| compound | space group | functional | remark | ΔE_mix vs. C2/m AuInTe4 and C2/m AgInTe4 [meV per atom] |
|---|---|---|---|---|
| triclinic In2AuAgTe8 | P-1 | PBEsol | doubtful: the cell and its end members may not have kept one structure | -4.813 |